First-principles data

Crystal  System  Method  Remark  ¹⁷O quadrupolar coupling constant C_Q [MHz]
non-crystalline InGaZnO4  O atom (bonded to 1 In, 2 Ga and 1 Zn; 2.71 Å from the defect) at an O vacancy holding one H (charge -1; as H on metal; the missing O was bonded to 2 In and 1 Ga; nearest metals In at 1.9 Å, In at 2.5 Å, Ga at 3.1 Å, Ga at 3.7 Å and Ga at 3.8 Å)  HSE06 on r²SCAN geometries  such values missed their lab check; a learned potential made the glass; it may ionize in a larger cell; metals trap two of the electrons, and in HSE06 such forms are almost never as stable as charge +1  3.40